The Zr_Al defect in aluminum nitride (charge -1, spin 1, about C3v symmetry, nucleus: Al with 4 N at 1.86 to 1.93 Å, 2.84 Å from the atom with the most spin, mean of 3 alike) was studied in r2SCAN on HSE06 geometries, where its ²⁷Al nuclear quadrupole coupling constant (NQCC) equals 1.33 MHz and its net unpaired spin inside the atomic Voronoi polyhedron equals 0.072 electrons. La on Al's site next to Mg on Al's site in alpha-Al2O3 [R-3c] (charge 0, spin 1/2, about C1 symmetry, nucleus: Al with 6 O at 1.79 to 2.00 Å, 1.97 Å from the atom with the most spin) was studied in PBEsol on HSE06 geometries, where its ²⁷Al nuclear quadrupole coupling constant (NQCC) equals 4.37 MHz and its net unpaired spin inside the atomic Voronoi polyhedron equals -0.005 electrons.